Simulation summary

compound & symmetry & case & theory & remark & defect formation enthalpy ΔHf [eV] \\
\hline
S4 V1 W1 & - & neutral point defect v_V in a sheet, 36-atom cell, μi = μi(pure element) & SevenNet-0 (machine-learned potential) & - & 4.42 \\
Ge3Si3N8 & P-6 & neutral N vacancy (next to 2 Ge and 1 Si), 28-atom cell, from the pure elements & DFT-r2SCAN & doubtful: it includes the strain energy of another functional's geometry & 3.88 \\
Si2GeSn & P-4m2 & neutral Si-on-Sn antisite, 32-atom cell, from the pure elements & AM05 & doubtful: it includes the strain energy of another functional's geometry & -0.34 \\
monoclinic Al1 In2 N2 P1 & Cm & neutral point defect V_In (site 3 of 4), 36-atom cell, μi = μi(pure element) & vdW-DF-cx & doubtful: it includes the strain energy of another functional's geometry & 3.75 \\